Calculated properties

- Al₈SbAs₇ (F4̄3m, #216): r2SCAN highest principal lattice thermal conductivity (LTC) at 300 K from an r2SCAN phonon BTE calculation 56.69 W m-1 K-1
- Ag₂ZnGeSeS₃ (Cm, #8): r2SCAN highest principal lattice thermal conductivity (LTC) at 300 K from an r2SCAN phonon BTE calculation 1.09 W m-1 K-1
- Pt₂Sc₂O₇ (Fd3̄m, #227): r2SCAN highest principal lattice thermal conductivity (LTC) at 300 K from an r2SCAN phonon BTE calculation 16.65 W m-1 K-1
- HfSnO₄ (P2/c, #13), temperature: 300: r2SCAN highest principal lattice thermal conductivity (LTC) at 300 K from an r2SCAN phonon BTE calculation 18.71 W m-1 K-1, average LTC at 300 K excluding isotope scattering, from r2SCAN Boltzmann transport calculations 16.06 W m-1 K-1, four-phonon (4ph) share of scattering among the phonons responsible for heat transport at 300 K from the Peierls–Boltzmann equation in r2SCAN 2.8 %, phonon mean-free-path at a normalised accumulated thermal conductivity of 0.5 at 300 K (Peierls–Boltzmann equation, r²SCAN) 76.9 nm, κ_ph,a (300 K, r2SCAN BTE) 16.68 W m-1 K-1, b-axis lattice thermal conductivity at 300 K from the Boltzmann transport equation with r2SCAN 12.52 W m-1 K-1
- KAlTe2 (I4/mcm): r2SCAN highest principal lattice thermal conductivity (LTC) at 300 K from an r2SCAN phonon BTE calculation 3.85 W m-1 K-1, increase in κ_L from natural abundance to isotopically pure at 300 K in r2SCAN 1.19 %
- Li₂HgGeO₄ (I4̄2m, #121): r2SCAN+rVV10 highest principal lattice thermal conductivity (LTC) at 300 K from an r2SCAN phonon BTE calculation 4.60 W m-1 K-1
- MgCdO2 (Pna21), temperature: 300: r2SCAN highest principal lattice thermal conductivity (LTC) at 300 K from an r2SCAN phonon BTE calculation 12.00 W m-1 K-1, average LTC at 300 K excluding isotope scattering, from r2SCAN Boltzmann transport calculations 11.69 W m-1 K-1, four-phonon (4ph) share of scattering among the phonons responsible for heat transport at 300 K from the Peierls–Boltzmann equation in r2SCAN 9.2 %, phonon mean-free-path at a normalised accumulated thermal conductivity of 0.5 at 300 K (Peierls–Boltzmann equation, r²SCAN) 108.3 nm, κ_ph,a (300 K, r2SCAN BTE) 10.12 W m-1 K-1, b-axis lattice thermal conductivity at 300 K from the Boltzmann transport equation with r2SCAN 11.45 W m-1 K-1
- zincblende AlP (F4̄3m, #216): r2SCAN highest principal lattice thermal conductivity (LTC) at 300 K from an r2SCAN phonon BTE calculation 106.58 W m-1 K-1
- Cd3Se2S (Cmc21): r2SCAN+rVV10 highest principal lattice thermal conductivity (LTC) at 300 K from an r2SCAN phonon BTE calculation 4.81 W m-1 K-1
- wurtzite-stannite Cu₂CdGeS₄: r2SCAN highest principal lattice thermal conductivity (LTC) at 300 K from an r2SCAN phonon BTE calculation 4.89 W m-1 K-1, average LTC at 300 K excluding isotope scattering, from r2SCAN Boltzmann transport calculations 4.52 W m-1 K-1, four-phonon (4ph) share of scattering among the phonons responsible for heat transport at 300 K from the Peierls–Boltzmann equation in r2SCAN 16.0 %, phonon mean-free-path at a normalised accumulated thermal conductivity of 0.5 at 300 K (Peierls–Boltzmann equation, r²SCAN) 143.0 nm, κ_ph,a (300 K, r2SCAN BTE) 4.89 W m-1 K-1, b-axis lattice thermal conductivity at 300 K from the Boltzmann transport equation with r2SCAN 3.78 W m-1 K-1
- Zn₂SnSiN₄ (Pmn2₁, #31): r2SCAN highest principal lattice thermal conductivity (LTC) at 300 K from an r2SCAN phonon BTE calculation 42.03 W m-1 K-1
- GaAl2N3 (Cmc21), temperature: 300: r2SCAN highest principal lattice thermal conductivity (LTC) at 300 K from an r2SCAN phonon BTE calculation 117.04 W m-1 K-1, average LTC at 300 K excluding isotope scattering, from r2SCAN Boltzmann transport calculations 115.88 W m-1 K-1, four-phonon (4ph) share of scattering among the phonons responsible for heat transport at 300 K from the Peierls–Boltzmann equation in r2SCAN 1.7 %, phonon mean-free-path at a normalised accumulated thermal conductivity of 0.5 at 300 K (Peierls–Boltzmann equation, r²SCAN) 657.7 nm, κ_ph,a (300 K, r2SCAN BTE) 110.31 W m-1 K-1, b-axis lattice thermal conductivity at 300 K from the Boltzmann transport equation with r2SCAN 108.27 W m-1 K-1
- CaSnO3 (Pnma): r2SCAN highest principal lattice thermal conductivity (LTC) at 300 K from an r2SCAN phonon BTE calculation 7.06 W m-1 K-1
- Mg₄HgS₅ (R3m, #160): r2SCAN+rVV10 highest principal lattice thermal conductivity (LTC) at 300 K from an r2SCAN phonon BTE calculation 8.05 W m-1 K-1, relative increase in κ_ph at T = 300 K with all elements monoisotopic (r²SCAN including dispersion forces) 3.4 %
- wurtzite SiC: r2SCAN highest principal lattice thermal conductivity (LTC) at 300 K from an r2SCAN phonon BTE calculation 501.60 W m-1 K-1
- Cd₄BeS₅ (I4̄, #82): r2SCAN highest principal lattice thermal conductivity (LTC) at 300 K from an r2SCAN phonon BTE calculation 6.30 W m-1 K-1
- Tb₂CTe (R3̄m, #166), temperature: 300: r2SCAN (remark: without scattering by electrons; metallic, and in good metals electrons carry most of the heat; the lattice part leaves out scattering by electrons, so may be too high) highest principal lattice thermal conductivity (LTC) at 300 K from an r2SCAN phonon BTE calculation 5.82 W m-1 K-1, average LTC at 300 K excluding isotope scattering, from r2SCAN Boltzmann transport calculations 5.74 W m-1 K-1, κ_ph,a (300 K, r2SCAN BTE) 5.53 W m-1 K-1, b-axis lattice thermal conductivity at 300 K from the Boltzmann transport equation with r2SCAN 5.53 W m-1 K-1, phonon thermal conductivity along the c axis at 300 K from r2SCAN Boltzmann transport calculations 5.82 W m-1 K-1
- ZnAl2O4 spinel (Fd-3m): r2SCAN highest principal lattice thermal conductivity (LTC) at 300 K from an r2SCAN phonon BTE calculation 29.18 W m-1 K-1, increase in κ_L from natural abundance to isotopically pure at 300 K in r2SCAN 2.92 %
- AgZnGaTe₃ (C222₁, #20), temperature: 300: r2SCAN highest principal lattice thermal conductivity (LTC) at 300 K from an r2SCAN phonon BTE calculation 3.09 W m-1 K-1, average LTC at 300 K excluding isotope scattering, from r2SCAN Boltzmann transport calculations 2.85 W m-1 K-1, four-phonon (4ph) share of scattering among the phonons responsible for heat transport at 300 K from the Peierls–Boltzmann equation in r2SCAN 20.2 %, phonon mean-free-path at a normalised accumulated thermal conductivity of 0.5 at 300 K (Peierls–Boltzmann equation, r²SCAN) 120.0 nm, κ_ph,a (300 K, r2SCAN BTE) 2.42 W m-1 K-1, b-axis lattice thermal conductivity at 300 K from the Boltzmann transport equation with r2SCAN 2.98 W m-1 K-1
- HgCd₂S₃ (Cc, #9): r2SCAN+rVV10 highest principal lattice thermal conductivity (LTC) at 300 K from an r2SCAN phonon BTE calculation 1.02 W m-1 K-1
- SrCd₂P₂ (P3̄m1, #164): r2SCAN highest principal lattice thermal conductivity (LTC) at 300 K from an r2SCAN phonon BTE calculation 4.46 W m-1 K-1
- scheelite-type SrMoO₄: r2SCAN highest principal lattice thermal conductivity (LTC) at 300 K from an r2SCAN phonon BTE calculation 3.89 W m-1 K-1
- CuCd2GaTe4 (I-42m): r2SCAN highest principal lattice thermal conductivity (LTC) at 300 K from an r2SCAN phonon BTE calculation 4.46 W m-1 K-1, increase in κ_L from natural abundance to isotopically pure at 300 K in r2SCAN 1.31 %
- K₂Sb₄O₁₁ (C2/m, #12): r2SCAN highest principal lattice thermal conductivity (LTC) at 300 K from an r2SCAN phonon BTE calculation 1.09 W m-1 K-1